* MgO [Fm-3m], Sn on Mg's site, charge 0, atom: Mg with 6 O at 1.97 to 2.12 Å, 4.3 Å from the defect: DFT (r2SCAN) Bader charge of Mg (ground state) 1.66 e, change in the Bader charge of Mg (from the perfect crystal) -0.01 e
* InN [P63mc], Mg on In's site at the inversion domain boundary of the type IDB* on (10-10), charge -1: DFT (r2SCAN) Bader charge of Mg (on the site nearest the fault plane) 1.70 e, distance from Mg to its nearest atom (on the site nearest the fault plane) 2.091 Å, Bader charge of Mg (far from the fault) 1.70 e, distance from Mg to its nearest atom (far from the fault) 2.107 Å
* alpha-Al2O3 [R-3c], Mg on Al's site next to a vacancy of O, charge +1, atom: Mg with 5 O at 1.91 to 2.06 Å, part of the defect: DFT (r2SCAN) Bader charge of Mg (ground state) 1.65 e
* cubic Ag [Fm3̄m], Mg_Ag at the (111) intrinsic stacking fault: r2SCAN (VASP) Bader charge of Mg (on the site nearest the fault plane) 1.5 e, shortest Mg-Ag distance (on the site nearest the fault plane) 2.901 Å, displacement of Mg off its site (on the site nearest the fault plane) 0.00 Å, Bader charge of Mg (far from the fault) 1.5 e, shortest Mg-Ag distance (far from the fault) 2.901 Å, displacement of Mg off its site (far from the fault) 0.00 Å
* NiSi [Pnma], Mg migration by the vacancy mechanism, on Si's site, paired with a vacancy of Si, axes b < a < c: DFT (r2SCAN) Bader charge of Mg (at the transition state) 1.60 e, magnetic moment of Mg (at the transition state) 0.0 μB, relaxation volume (at the transition state) 2.7 Å³, shortest Mg-Ni distance (at the transition state) 2.36 Å, shortest Mg-Si distance (at the transition state) 2.60 Å
* lone magnesium (Mg) atom on free-standing monolayer hexagonal BN with a single B vacancy whose 3 surrounding atoms are O-substituted, in its adsorbed configuration: r2SCAN+rVV10 Bader charge of Mg 0.08 e, Hirshfeld moment of Mg 0.00 μB, net spin moment 0 μB, shortest Mg-O distance 3.40 Å
* ZnO, Mg–H defect pair (Mg_Zn–Hᵢ), charge +1, atom: Mg with 4 O at 1.94 to 2.00 Å, part of the defect: DFT (r2SCAN) Bader charge of Mg (ground state) 1.66 e
* beta-Si₃N₄, Mg–vacancy defect pair (Mg_Si–Vac_N), charge +1, on the N site with 3 Si at 1.73 Å, atom: Mg with 3 N at 1.90 to 1.91 Å, part of the defect: DFT (r2SCAN) Bader charge of Mg (ground state) 1.61 e
* Mg substituting for Ta in amorphous Ru₅₀Ta₅₀, site average: DFT (r2SCAN) (remark: a learned potential made the glass) Bader charge of Mg 1.58 e, Bader volume of Mg 5.3 Å³, magnetic moment of Mg 0.0 μB, distance from Mg to its nearest atom 2.70 Å
* p(2×2)-O/Ir(111) (0.25 ML, fcc hollow), Mg atom (bonded to 6 C, and to O and Ir of the surface) of intact adsorbed MgCp2, coverage = 0.98/nm2: r2SCAN on r2SCAN+rVV10 geometries (remark: partly dissociated, with a bond stretched by over 18%) Bader charge of Mg (ground state) 1.65 e, Bader charge of Mg (with the core hole, counting its charge) 1.96 e, adsorbate's gain of Bader electrons with the core hole (which overstates the charge transfer) 0.72
* cubic CoSi₂ [Fm3̄m], substitutional Mg impurity at the Co site (Mg_Co): DFT (r2SCAN) Bader charge of Mg 1.52 e, magnetic moment of Mg 0.0 μB, relaxation volume 15.0 Å³, shortest Mg-Si distance 2.56 Å
* single Mg atom on free-standing graphene with a C monovacancy, in its adsorbed configuration: r2SCAN+rVV10 Bader charge of Mg 1.40 e, Hirshfeld moment of Mg 0.02 μB, net spin moment 2 μB, shortest Mg-C distance 2.11 Å